DFT results

zirconium platinum germanide (Zr6PtGe2) (space group P31m), neutral Pt antisite on the Zr site (Pt_Zr) (4-fold site), supercell of 27 atoms by r²SCAN → average outward relaxation of the first-neighbor shell around the defect 0.023 Å, largest displacement of a host atom 0.125 Å
Zr2GaN (space group R3m), neutral N vacancy, 28-atom cell by r²SCAN → average outward relaxation of the first-neighbor shell around the defect 0.044 Å, largest displacement of a host atom 0.060 Å